Simulation summary

When solid Bi(iPr)3 (molecular crystal, space group Pc, 2 formula units per primitive cell) is calculated with rev-vdW-DF2 (remark: this method missed its lab check on differences between like compounds; probably too high, as the crystal has no thermal expansion or disorder; the crystal's vibrations may need more k-points), the entropy change on sublimation at 298 K and 1 bar is 212 J/(mol K). When a complex of Mg incorporated on the Hf sublattice and S incorporated on the O sublattice in monoclinic hafnium oxide (charge -1, spin 1/2, on the O site with 3 Hf at a mean 2.08 Å, about C1 symmetry, nucleus: S with 1 O at 2.31 Å, 1 Mg at 2.36 Å and 3 Hf at 2.47 to 2.88 Å, part of the defect and with the most spin) is calculated with HSE06 (remark: this charge is never the stable one; the isotropic part lacks core polarization), the isotropic component of the sulfur-33 hyperfine interaction is 65.2 MHz and the anisotropic ³³S hyperfine parameter b (A∥ = a + 2b) is 50.2 MHz. When the surface reaction MoO₂Br₂_ad → MoOBr₂_ad + O_ad on Si-terminated Mo₃Si(110) in the presence of 17.7 coadsorbed Mo per nm² (1.35 nm² cell) is calculated with r2SCAN+rVV10//rev-vdW-DF2 (remark: the same calculation in rev-vdW-DF2 missed its lab check on clean surfaces' barriers; the barrier may be too high, as the path starts above the reactants' lowest state; the clean surface's value is doubtful), the transition-state energy relative to that on the clean surface, both referenced to the gas phase is -5.02 eV. When B3-type AlN with cation-site occupancies of 16.7% Ca and 16.7% Ge (stress-free, one quasi-random Al32Ca8Ge8N48 cell) is calculated with HSE06 on r2SCAN+rVV10 geometries (remark: not checked against measurements), the total energy relative to the wurtzite structure is 55.7 meV per formula unit. We ran LAK on r2SCAN geometries on an In atom (bonded to 6 O at 2.05 to 2.42 Å) in amorphous In-Ga-Zn oxide (In:Ga:Zn = 2:1:2) (defect-free, quenched sample 7) (remark: such values missed their lab check, which had only other elements; a learned potential made the glass) and found that its C_Q(¹¹⁵In) is -161 MHz. We ran r2SCAN on r2SCAN+rVV10 geometries on an S atom (bonded to H and C, and to Ge of the surface) of intact adsorbed BuSH on bare Ge(100), with buckled dimers (p(2×2)) (coverage 0.78 per nm²) and found that its atoms-in-molecules (AIM) charge on S in the ground state is -0.01 e. When a complex of Al incorporated on the Si sublattice and H at an interstitial site in beta-silicon nitride in P6₃/m, No. 176 (net spin 1 μB at charge -1 and 0 μB at charge -2) is calculated with r2SCAN + one-dimensional multiphonon theory with HSE06 coupling (remark: one charge is never the lowest (negative U); it has rearranged away from the named sites; the pair isn't bound at some charges; one vibration describes it poorly; the carrier changes its orbital on the way; depends on where the coupling is taken; such values missed their lab check badly, and real capture can be far faster), the direct nonradiative multiphonon electron capture cross section at T = 300 K, initial charge state -1 is 5.7e-19 cm². We ran PBEsol on r2SCAN geometries on Ca diffusion by exchange with a vacancy in titanium carbide in Fm3̄m, No. 225 (on Ti's site, paired with a vacancy of Ti) (remark: the same calculation in r2SCAN missed its lab check; an upper bound; a lower path may be missing) and found that its extrinsic diffusion activation energy (fixed vacancy concentration) is 2.81 eV. We ran rev-vdW-DF2 on surface reaction SiH₃N(CH₃)₂* → N(CH₃)₂* + SiH₃* over Si-terminated C54-phase TiSi₂(111) pre-covered by 8.8 Si atoms per square nanometre (1.36 nm² cell) (remark: not checked against measurements) and found that its reaction energy for separately adsorbed reactants and products is -0.21 eV. We ran RPBE//rev-vdW-DF2 on N₂H₄* → NH₂NH* + H* on Cp-precovered Ru(101̄5) (1.8 Cp/nm²) (1.69 nm² cell) (remark: any barrier to entering the layer is left out) and found that its apparent activation barrier, referenced to the gas-phase reactant is 0.02 eV. When the reaction Mo(NH3)(PF3)* → Mo(NH3)* + PF3* on Mo/N-terminated β-Mo2N(001) is calculated with r2SCAN+rVV10//rev-vdW-DF2 (remark: the same calculation in rev-vdW-DF2 missed its lab check; only an estimate, as no saddle converged), the activation energy from the adsorbed reactant is 0.02 eV. When the recoil ejection of Al from the surface of fluorinated (0001) surface of α-Al₂O₃ with 15.3 bridging F per nm² (kick along the outward normal to the Al atom, which has 6 Al-O bonds to the surface and lies 2.89 Å below the highest atom, 1.37 nm² cell at 0 K) is calculated with r2SCAN (remark: not checked against measurements), the rigid dissociation energy for loss of neutral Al (no atoms relaxed) is 17.98 eV. When Si/Ce co-substituted ZrO₂ (monoclinic, P21/c) with cation fractions of 3.12% and 3.12%, respectively (stress-free, one quasi-random Zr30SiCeO64 cell) is calculated with HSE06 on r2SCAN+rVV10 geometries (remark: not checked against measurements), the calculated energy gap (counting any defect levels) is 4.11 eV. We ran rev-vdW-DF2 on Ir(CH₂CHCH₂)(CO)₃(ads) → Ir(CH₂CHCH)(CO)₃(ads) + H(ads) on Ir(111) at a NH precoverage of 5.6 nm⁻² (1.61 nm² cell) (remark: this method missed its lab check on clean surfaces' barriers; the layer has a lower arrangement that the search missed; the barrier may be far too high, as the path may not begin at the reactant's lowest pose; the layer rearranges into a higher form than its reference, and a lower one may exist; the search may have missed a lower arrangement of the layer; the clean surface was searched harder than the layer) and found that its transition-state energy relative to that on the clean surface, both referenced to the gas phase is 1.16 eV. When the reaction Ga(C2H5)3(g) → Ga(C2H5)2* + C2H5* (dissociative adsorption; Ga(C2H5)2 goes to the N rest atom and C2H5 to the In adatom) at an adatom and the nearest rest atom (bare In and bare N) on clean InN(0001̄) with a 2×2 In-adatom reconstruction (1.30 nm² cell) is calculated with HSE06-D3(BJ)//r2SCAN+rVV10 (remark: r2SCAN+rVV10 missed its lab check on barriers; a barrierless path may exist; a lower path may exist), the transition-state energy relative to the adsorbed state is 0.03 eV, the transition-state energy relative to the separated reactants is -2.77 eV and the reverse activation barrier E_a(rev) is 1.08 eV. When AlCl dissociation (AlCl* → Al* + Cl*) on RhAl(110), Al/Rh terminated, at a P precoverage of 7.9 per nm² (1.01 nm² cell) is calculated with harmonic transition-state theory on optB88-vdW//rev-vdW-DF2 (remark: the same calculation in rev-vdW-DF2 missed its lab check on clean surfaces' barriers; the layer has a lower arrangement that the search missed; the barrier may be too high, as the path starts above the reactants' lowest state; the surface itself rearranges; counts from the reactant's rearranged layer; the top may be too high, as its layer is in a higher form than the reactant's; the search may have missed a lower arrangement of the layer), the log10 γ at 300 °C, γ = reaction probability per gas-surface collision is -2.6.